First-principles data

Q: What does PET-OMat-S (machine-learned potential) give for a nickel-for-copper substitution (site 1 of 4) in Cu10Sn3 in P63/m (site fraction 1/20)?
A: The ΔE_sub is -0.03 eV.

Q: What does r2SCAN give for a calcium-for-zinc substitution in chalcopyrite ZnSnAs2 (site fraction 1/8)?
A: The ΔE_sub is -0.56 eV.

Q: What does PBEsol give for a tin-for-platinum substitution in a sheet of PtTe2 (site fraction 1/12)?
A: The ΔE_sub is 0.64 eV.

Task: estimate the r2SCAN+rVV10+SOC result for a phosphorus-for-tellurium substitution (8-fold site) in Y7Co2Te2 in Imm2 (site fraction 1/6) (remark: doubtful: it includes the strain energy of another functional's geometry).
Answer: ΔE_sub 0.12 eV